DFT results

Within PBE0-D3(BJ), gaseous Co(MeCp)(CO)2 is found to have a minimum Co-C distance from the central atom to a ligand of 1.721 angstrom, an upper end of the range of central Co to ligand C distances of 2.093 angstrom, a q(Co) of the central atom, IAO of 0.65 e and a net atomic charge of the central cobalt atom by Bader partitioning of 0.59 e. Within ωB97M-V//ωB97X-D3(BJ), the gas-phase dissociative ionization e⁻ + InMe(CF3) → InMe + CF3⁺ + 2 e⁻ (remark: not checked against measurements) is found to have a thermochemical threshold E_th(0 K) of 10.17 eV. the gas-phase reaction SeMe(OiPr) → SeMe + OiPr was studied in PBE0-D3(BJ) (remark: not checked against measurements), where its enthalpy of bond dissociation at 298 K equals 215.9 kJ/mol and its reaction entropy ΔS_r (298 K, 1 bar) equals 165 J/(mol K). A Ge atom (bonded to 2 Si at 2.41 to 2.47 Å and 1 Ge at 2.50 Å; 0.0 Å from the defect's centre; 1.0 Å into the Si0.5Ge0.5 from the interface) at a Ge dangling bond (backed by two Si and one Ge) (charge -1; 1.0 Å into the Si0.5Ge0.5 from the interface) in a stack of SiO2/Si0.5Ge0.5(001) with the substrate at its relaxed lattice constant was studied in r²SCAN ΔSCF on HSE06 geometries (remark: atoms' shifts narrowly missed their lab check; one small model of the interface; the alloy is an ordered stand-in), where its Ge 2p CLS vs. the mean BE in the defect-free Si0.5Ge0.5 interior equals -1.43 eV. Within optB88-vdW//rev-vdW-DF2, the reaction Ti(C6H6)2* → Ti(cyclo[CCHCHCHCHCH])(C6H6)* + H* on Al-terminated Al3Ti(110) (remark: the same calculation in rev-vdW-DF2 missed its lab check; the barrier may be too low, as DFT didn't follow the whole path) is found to have an energy barrier for the surface reaction from the adsorbed initial state of 0.73 eV and a transition-state energy relative to the gas-phase reactant of -0.16 eV. Within r2SCAN, H_i–P_Ge in germanium (trigonal C_3v center with net charge 0, cell parameters taken from experiment) (remark: the structure may be metastable in r2SCAN) is found to have a length of the H–Ge bond at the defect center in a supercell of 64 lattice sites with single-k-point sampling of 1.599 angstrom, an average distance between the defect P and its 3 neighbouring Ge atoms in a supercell of 64 lattice sites sampled at a single k-point of 2.380 angstrom and a total spin moment m_spin of 0 μ_B. the dissociation of SeOF2⁻ into SeOF and F⁻ in the gas phase was studied in ωB97M-V//ωB97X-D3(BJ) (remark: not checked against measurements), where its D(0 K) equals 2.35 eV. An O atom (bonded to 2 Si at 1.63 to 1.64 Å with an angle of 145°; 4.1 Å from the defect's centre; 0.1 Å into the Si from the interface) at a Si dangling bond (backed by three Si) (charge +1; 1.0 Å into the Si from the interface) in a stack of HfSiO4/Si(001) interface was studied in HSE06 ΔSCF (remark: atoms' shifts narrowly missed their lab check; one small model of the interface), where its ΔBE (O 1s, same atom, with defect minus without) equals 0.39 eV. An O atom (of a hydroxyl; neighbours Ga at 1.89 Å (which has 4 O), Zn at 2.02 Å (4 O); H at 0.966 Å; 0.97 Å from the defect) at an O vacancy holding two H (charge +2; as one H on metal and a hydroxyl; the missing O was bonded to 2 In and 1 Zn; nearest metals In at 2.0 Å, Zn at 2.5 Å, Zn at 2.8 Å, Zn at 3.7 Å and Ga at 4.0 Å) in amorphous InGaZnO4 of low density (4.75 g/cm³) was studied in LAK on r²SCAN geometries (remark: such values missed their lab check; a learned potential made the glass; includes a lasting rearrangement of the glass), where its oxygen-17 quadrupolar coupling C_Q equals -7.14 MHz and its electric field gradient asymmetry parameter equals 0.61. InGaZnO4 (R3m) with Zr on 11.1% of the In sites (1.4×10²¹ cm⁻³) (crystal with Ga and Zn in separate layers, periodic array of neutral dopants, at the undoped r2SCAN lattice, no spin-orbit coupling) was studied in r2SCAN (remark: not checked against measurements), where its E_F relative to the CB edge (undoped host, equal number of excess electrons, jellium countercharge) equals 1.344 eV. An O atom (bonded to 1 In and 2 Ga; 3.01 Å from the defect) at interstitial H (charge -1; as a hydroxyl; nearest metals Ga at 2.5 Å, In at 2.7 Å, Ga at 2.8 Å, In at 3.1 Å and Ga at 3.3 Å) in a-InGaO (In:Ga = 1:1) was studied in HSE06 on r²SCAN geometries (remark: such values missed their lab check; a learned potential made the glass; it may ionize in a larger cell; metals trap two of the electrons, and in HSE06 such forms are almost never as stable as charge +1; includes a lasting rearrangement of the glass), where its oxygen-17 quadrupolar coupling C_Q equals 4.09 MHz. A Ga atom (with a share of the trapped electrons; neighbours O at 1.94, 1.95, 1.97 and 2.19 Å; nearest metal In at 2.81 Å; 1.69 Å from the defect) at an O vacancy holding one H (charge -1; as H on metal; the missing O was bonded to 3 In and 1 Zn; nearest metals Ga at 1.7 Å, In at 1.7 Å, In at 2.5 Å, In at 2.9 Å and Zn at 3.2 Å) in amorphous mixed oxide of indium, gallium and zinc in the atomic proportions 4:1:1 was studied in r2SCAN (remark: not checked against measurements; a learned potential made the glass; metals trap two of the electrons, and in HSE06 such forms are almost never as stable as charge +1; without the cell's charged background, about 0.2 eV higher per unit of positive charge; with the core hole its sign may differ), where its initial-state Ga 1s core-level binding energy shift relative to the Ga average in the defect-free film equals 0.21 eV and its initial-state Ga 1s core-level binding energy shift relative to the same atom in the defect-free structure equals 0.23 eV. Within LAK on r²SCAN geometries, GaN (P63mc) with O on 2.78% of the N sites (1.2×10²¹ cm⁻³) (periodic array of neutral dopants, at the undoped r2SCAN lattice, no spin-orbit coupling) (remark: not checked against measurements) is found to have a band velocity at E_F normalised to the undoped value after correction for band folding by the dopant array of 0.99, a spectral weight retained by the unfolded band at E_F of 86 %, a contribution of oxygen orbitals to the band on the Fermi surface (FS) of 4.1 % and a projection of the pristine host band onto the atom the dopant replaces, at the Fermi surface of 1.7 %. CF3C(O)2CHC(O)CF2O adsorbed on Cu(111) was studied in rev-vdW-DF2, where its net QTAIM charge on the adsorbate equals -2.29 e, its Δφ on adsorption at 1.41 nm² per adsorbate equals 0.90 eV and its highest adsorbate normal-mode frequency (harmonic approximation) equals 3079 1/cm. Within PBE0-D3(BJ), the gas-phase reaction InBr3(NH3) → InBr3 + NH3 is found to have an In-N bond length to the leaving ligand in the reactant of 2.295 angstrom, a total Mayer-Wiberg bond order to the leaving ligand of 0.38, a relaxed force constant of the cleaved bond, before cleavage of 95 N/m, a QTAIM charge of the leaving ligand in the reactant of 0.14 e and a bond snapping energy (electronic, unrelaxed fragments) of 132 kJ/mol. The reaction [C5H7O2]* + HfCp(NMe2)3 → NMe2* + [C5H7O2]Hf(C5H5)(NMe2)2 (HfCp(NMe2)3 = (cyclopentadienyl)tris(dimethylamido)hafnium) at a full inhibitor layer of acetylacetone (enol) (bound by Hacac + NH2* → C5H7O2* + NH3; 3.4 per nm²), less one molecule per cell, on amorphous Si3N4 with 4.3 NH2 and 4.3 NH per nm² (1.16 nm² cell, gas at 10 Pa) was studied in transition-state theory on r²SCAN+rVV10 (remark: not checked against measurements; from a constrained structure, not a true saddle; its edge-sharing tetrahedra may be unusually reactive; one patch of a glass that a learned potential made; the final products' energy is unknown; the slab has a lower form; with estimated vibrations), where its log10(r_net / s⁻¹) per site at 150 °C, competing reactions neglected equals -45.8, its log10(r_net / s⁻¹) per site at 250 °C, competing reactions neglected equals -37.8 and its log10(r_net / s⁻¹) per site at 350 °C, competing reactions neglected equals -32.4. The reaction [C5H14NSi]* + Ru(EtCp)2 → EtCp* + [C5H14NSi]Ru(EtCp)* (Ru(EtCp)2 = bis(ethylcyclopentadienyl)ruthenium) at a full inhibitor layer of (dimethylamino)trimethylsilane (bound by SiMe3(NMe2) → SiC5H14N* + ½ H2; 2.0 per nm²), less one molecule per cell, on clean Co(0001) surface (10 Pa gas pressure, 1.47 nm² cell) was studied in transition-state theory on optB88-vdW//r²SCAN+rVV10 (remark: not checked against measurements; from a constrained structure, not a true saddle; the final products' energy is unknown; with estimated vibrations), where its log10(r_net / s⁻¹) per site at 150 °C, competing reactions neglected equals -34.8, its log10(r_net / s⁻¹) per site at 250 °C, competing reactions neglected equals -26.5 and its log10(r_net / s⁻¹) per site at 350 °C, competing reactions neglected equals -22.3. a 4-atom Rh cluster on monolayer MoS2 (lowest flat-lying form) was studied in r²SCAN+rVV10, where its shortest Rh-Rh distance in the cluster equals 2.86 angstrom, its minimum distance to surface S atoms equals 2.13 angstrom, its Σq_Bader over the cluster atoms equals 0.65 e, its net Hirshfeld spin moment of the cluster equals 3.1 μ_B and its E_adh, frozen free-cluster reference (positive = bound) equals 8.20 eV. Within r²SCAN+rVV10, a C atom (bonded to H, 2 C and Hf; one of 5 alike) of intact adsorbed HfCp(NMe2)3 on dried amorphous SiO2, with strained, exposed Si and 1.4 free OH per nm² (coverage 0.69 per nm²) (remark: one small patch, and a learned potential made the glass; the surface is metastable, as it has a lower form; partly dissociated, with a bond stretched by over 18%) is found to have a d_C-H of 1.08 angstrom, a smallest bond length d(C–C) of 1.41 angstrom, a largest bond length d(C–C) of 1.42 angstrom, a d_C-Hf of 2.57 angstrom and a height h above the top non-H atom of the adsorbate-free slab of 2.8 angstrom. the gas-phase dissociative ionization e⁻ + BiPh2 → BiPh⁺ + Ph + 2 e⁻ was studied in ωB97M-V//ωB97X-D3(BJ) (remark: not checked against measurements), where its thermochemical threshold E_th(0 K) equals 9.53 eV. Within r²SCAN with HSE06 band edges, N_Si in C40 molybdenum disilicide (optimal growth conditions for doping, N at -1.87 eV and Si at -0.49 eV on a chemical-potential scale where the pure elements are 0) (remark: an unsure finite-size correction; not checked against measurements) is found to have a formation energy in the -1 charge state with the Fermi level at the valence band maximum of 4.23 eV, a formation energy in the -3 charge state with the Fermi level at the valence band maximum of 4.75 eV, a formation energy in the -5 charge state with the Fermi level at the valence band maximum of 5.24 eV and a defect formation energy E^f for a mid-gap Fermi level of 3.90 eV. Al on Nb(100) in pseudomorphic registry was studied in PBEsol (remark: the same calculation in r2SCAN+rVV10 missed its lab check on wetting), where its formation energy per atom of monolayer 1 relative to the unstrained bulk metal (negative = wetting) equals -1.24 eV, its formation energy per atom of monolayer 2 relative to the unstrained bulk metal equals 0.23 eV, its formation energy per atom of monolayer 3 relative to the unstrained bulk metal equals -0.10 eV, its change in surface energy on adding the first monolayer, relative to the bulk metal equals -1.85 J m⁻², its per-atom atomization energy of the first adsorbed monolayer, to free atoms and the bare substrate equals 5.05 eV and its energy per atom for the first ML to go subsurface, under the outermost substrate layer equals 1.24 eV. Within PBEsol, the open step along [11-2] on the (111) surface of CoSi2 (fluorite structure, unreconstructed, terrace ending in a whole Si-Co-Si layer, one layer high, from the vicinal (375) surface with terraces 9.4 Å wide, second lowest-energy edge termination in PBEsol at midway chemical potentials, whose least coordinated atom is Si with 5 neighbours, stoichiometric, for the Co atom with 6 neighbours within 2.76 Å) is found to have a displacement u_⊥ from the bulk lattice site (normal to the vicinal plane, positive outwards) of 0.00 angstrom, a mean signed deviation of bond lengths from their bulk values of -0.4 % and an ε_d − E_F (occupied states only) of -1.97 eV. Within RPBE//r²SCAN+rVV10, the reaction InCl3(CO)2* + 3 H* (on O) → In vacancy holding 3 H + InCl3(CO)2(g) at a top In atom (originally bonded to 5 O) on (111)-oriented bixbyite In2O3 with a clean surface (surface unit cell of 1.78 nm²) (remark: not checked against measurements; a state may be metastable) is found to have a desorption energy of the volatile etch product of 0.70 eV.